Computed values

| compound | symmetry | theory | result |
|---|---|---|---|
| LaMnRhSi2 | I-4m2 | r²SCAN | electrons per atom (filled shells, Rh 4d) 8.4; band centre from the Fermi level (filled shells, Rh 4d) -2.99 eV; electrons per atom (filled shells, Si 3p) 3.0; band centre from the Fermi level (filled shells, Si 3p) -3.25 eV |
| Na₂Mg₃SnAs₄ | Cm | r²SCAN+rVV10 | electrons per atom (filled shells, Sn 5s) 1.3; band centre from the valence band top (filled shells, Sn 5s) -7.99 eV; electrons per atom (filled shells, Sn 5p) 2.3; electrons per atom (filled shells, As 4s) 1.7; band centre from the valence band top (filled shells, As 4s) -10.07 eV; electrons per atom (filled shells, As 4p) 4.5 |
| V₅Cr₄Ga | P4/mmm | r²SCAN | largest spin moment within a sphere 1.72 μB |
| GaSn₂ | R3̄m | r²SCAN | calculated band gap 0.0 eV |
| Li₂Cu₂HfTe₄ | C2/m | r²SCAN+rVV10 | reflectance (450 nm) 29 %; reflectance (550 nm) 37 %; reflectance (633 nm) 40 %; reflectance (650 nm) 41 % |
| Ca₃CuIrO₆ | C2/c | r²SCAN shifted to the HSE06 gap | refractive index at long wavelengths 2.32; electronic permittivity 5.40; refractive index at 589 nm 2.44; birefringence at long wavelengths 0.274; birefringence at 589 nm 1.101; onset of direct absorption at 1 per μm 1.60 eV |
| Tb₅Sb₃ | P6₃/mcm | r²SCAN+rVV10 | plasma frequency 2.53 eV; rms Fermi velocity 3.12 ×10⁵ m/s; resistivity times mean free path 26.3 ×10⁻¹⁶ Ω m²; lowest plasma frequency 2.14 eV; highest plasma frequency 3.18 eV; resistivity times mean free path along best axis 18.0 ×10⁻¹⁶ Ω m² |
| Y₈As₃NSe₄ | R3̄m | r²SCAN | states at the Fermi level 0.34 per eV per atom |
| RuCuZn2 | P4/mmm | r²SCAN | volume 13 Å³ per atom |
| BaV₈O₁₆ | P1̄ | r²SCAN+U | mean Bader basin volume (Ba) 25.1 Å³; mean Bader basin volume (V) 7.1 Å³; mean Bader basin volume (O) 12.7 Å³ |
| KBaFeO₃ | Cmce | r²SCAN+U shifted to the HSE06 gap | onset of direct absorption at 1 per μm 4.47 eV; calculated onset above band gap 0.02 eV; onset of direct absorption at 10 per μm 4.87 eV; direct absorption at 589 nm 0.00 per μm; efficiency of an ideal solar cell 0.5 μm thick by direct absorption 0.0 % |
| Ra₂US₄ | Pbam | r²SCAN+rVV10 | field gradient Vzz (Ra) -21.1 ×10²¹ V/m²; field gradient's asymmetry (Ra) 0.11 |